[HSE06 on r²SCAN geometries] amorphous InGaZnO4 of low density (5.24 g/cm³), O atom (bonded to 1 In, 1 Ga and 1 Zn; 3.28 Å from the defect) at an O vacancy holding one H (charge -1; as H on metal; the missing O was bonded to 1 In and 2 Zn; nearest metals Zn at 1.9 Å, In at 2.4 Å, Zn at 2.8 Å, Ga at 3.2 Å and Ga at 3.4 Å) (remark: such values missed their lab check; a learned potential made the glass; metals trap two of the electrons, and in HSE06 such forms are almost never as stable as charge +1): ¹⁷O QCC (C_Q) = 3.81 MHz